First-principles data

Calculations on Y2ZnAl3 [#156] (at the lattice parameters of Y2ZnGa3) with LDA yield a density of electronic states g(E) within roughly 0.2 eV on either side of the Fermi level of 0.524 states/eV per atom.